WSi [P213], on the lattice of CrSi; AM05; density of states within about 0.2 eV of the Fermi level 0.464 states/eV per atom
YPd2Al [P6_3/mmc], +2% biaxial strain parallel to (0001), zero out-of-plane strain; r²SCAN; density of states within about 0.2 eV of the Fermi level 0.552 states/eV per atom; energy relative to the unstrained cell 11.93 meV/atom; mean in-plane stress, positive in tension 4.918 GPa